Calculated properties

[r2SCAN+rVV10] clean copper (111) surface, inhibitor layer of phenylphosphonic acid (bound by PhPO3H2 → PC6H6O3* + ½ H2), 1.48 nm² cell, 0.7 molecules per nm²: fraction of the surface covered by the molecules' van der Waals spheres = 0.31, diameter of the widest opening = 7.1 Å, mean height of the molecules' top atoms above the surface = 4.5 Å
[r2SCAN+rVV10] amorphous HfO2 surface with an OH density of 6.7 nm⁻², inhibitor layer of butylamine (bound by BuNH2 + OH* → C4H10N* + H2O), 1.19 nm² cell, 0.8 molecules per nm² (remark: one patch of a glass that a learned potential made): fraction of the surface covered by the molecules' van der Waals spheres = 0.22, diameter of the widest opening = 8.6 Å, mean height of the molecules' top atoms above the surface = 4.0 Å
[r2SCAN+rVV10] bare Ru(0001), inhibitor layer of acetone (bound by acetone → C3H5O* + ½ H2), 1.57 nm² cell, 0.6 molecules per nm²: fraction of the surface covered by the molecules' van der Waals spheres = 0.16, diameter of the widest opening = 9.8 Å, mean height of the molecules' top atoms above the surface = 4.1 Å
[r2SCAN+rVV10] clean TiN(100) surface, inhibitor layer of benzotriazole (bound by benzotriazole → C6H4N3* + ½ H2), 1.78 nm² cell, 0.6 molecules per nm² (remark: its electronic state is in doubt): fraction of the surface covered by the molecules' van der Waals spheres = 0.13, diameter of the widest opening = 12.0 Å, mean height of the molecules' top atoms above the surface = 7.2 Å